Calculated properties

Within AM05, a neutral H interstitial (H_i) in tetragonal Ge3Ir4La2Ti in P-4m2, no. 115 (30-atom cell) is found to have a mean density of states in a window of roughly ±0.4 eV centred on EF of 0.662 states/eV per atom.